{"formula": "YScAg₄", "sg": "No. 65", "xc": "r2SCAN", "lattice constant a [Å]": 5.145, "lattice constant b [Å]": 9.056, "lattice constant c [Å]": 5.128, "density [g/cm³]": 7.858, "mean distance to the nearest neighbour [Å]": 2.948, "shortest distance between two atoms [Å]": 2.925}